DFT results

When WRe2Ge (space group Fm-3m) is calculated with r2SCAN, the compression modulus is 303 GPa.

We ran r2SCAN on tetragonal intermetallic Zr6Pd2Hg (space group I4/mmm, no. 139) and found that its compression modulus is 122 GPa.

We ran r2SCAN+rVV10 on tetragonal ordered K0.5Na0.5S2 (space group I-42d, no. 122) and found that its compression modulus is 21 GPa.

When tetragonal ordered In0.875Al0.125As (space group P-42m, no. 111) is calculated with r2SCAN+rVV10, the compression modulus is 62 GPa.

When cubic intermetallic TaW7 (space group Im-3m, no. 229) is calculated with r2SCAN, the compression modulus is 309 GPa.

When V2W9Sn (space group I4/mmm) is calculated with r2SCAN, the compression modulus is 232 GPa.

When RbGa3Te4 (space group P2/m) is calculated with r2SCAN+rVV10, the compression modulus is 20 GPa.

We ran r2SCAN on monoclinic palladium telluride Pd3Te4 (space group C2/m, no. 12) and found that its compression modulus is 78 GPa.

We ran r2SCAN on cubic intermetallic Cu24Al7Sn (space group Pm-3m, no. 221) and found that its compression modulus is 148 GPa.

When tetragonal Sc3AsS3 (space group P41, no. 76) is calculated with r2SCAN, the compression modulus is 67 GPa.

When monoclinic AgCuSb2S4 (space group P21/m, no. 11) is calculated with r2SCAN+D4, the compression modulus is 48 GPa.

We ran r2SCAN+U on LiNi8Ga3O16 (space group C2) and found that its compression modulus is 177 GPa.

When rhombohedral aluminum chromium oxide Al3CrO6 (space group R3, no. 146) is calculated with r2SCAN+U, the compression modulus is 250 GPa.

When Y4AlSi3 (space group I4/mcm) is calculated with r2SCAN, the compression modulus is 79 GPa.

When tetragonal ordered AlAs0.5P0.5 (space group I-42d, no. 122) is calculated with r2SCAN+rVV10, the compression modulus is 85 GPa.

When TaNiAl (space group F-43m) is calculated with r2SCAN, the compression modulus is 173 GPa.

When orthorhombic MoB2O6 (space group Pmn21, no. 31) is calculated with r2SCAN+U, the compression modulus is 16 GPa.

When HfTaAl2 (space group I4/mmm) is calculated with r2SCAN, the compression modulus is 142 GPa.

When monoclinic Zn3Ga2Sn2SiN8 (space group Pc, no. 7) is calculated with r2SCAN, the compression modulus is 175 GPa.

We ran r2SCAN on monoclinic calcium yttrium thorium antimonide Ca2YTh3Sb6 (space group C2/c, no. 15) and found that its compression modulus is 60 GPa.

When Ca2CdO3 (space group Fddd) is calculated with r2SCAN+rVV10, the compression modulus is 130 GPa.

When monoclinic sodium zirconium tin sulfide Na2ZrSnS4 (space group P2/c, no. 13) is calculated with r2SCAN+rVV10, the compression modulus is 48 GPa.

We ran r2SCAN+rVV10 on trigonal Lu2O2S (space group P-3m1, no. 164) and found that its compression modulus is 141 GPa.

When NaLuSc2In2Se6 (space group Cmcm) is calculated with r2SCAN+rVV10, the compression modulus is 46 GPa.

We ran r2SCAN on monoclinic calcium zirconium oxide CaZr4O9 (space group C2/m, no. 12) and found that its compression modulus is 154 GPa.

When Mg3WO6 (space group R-3) is calculated with r2SCAN, the compression modulus is 146 GPa.

We ran LDA on cubic lutetium zirconium nitride LuZr3N4 (space group Pm-3m, no. 221) and found that its compression modulus is 266 GPa.

We ran PBEsol on orthorhombic intermetallic PdPtCdSn (space group Cmcm, no. 63) and found that its compression modulus is 143 GPa.

We ran r2SCAN on trigonal lanthanum scandium zirconium nitride La2ScZrN4 (space group P-3m1, no. 164) and found that its compression modulus is 171 GPa.

We ran r2SCAN on Ta3NbAs4 (space group Pmm2) and found that its compression modulus is 184 GPa.

We ran r2SCAN on LaAl2As3 (space group Cmc21) and found that its compression modulus is 62 GPa.

We ran r2SCAN+rVV10 on trigonal CsSc5Al2Hf2N10 (space group P-3m1, no. 164) and found that its compression modulus is 182 GPa.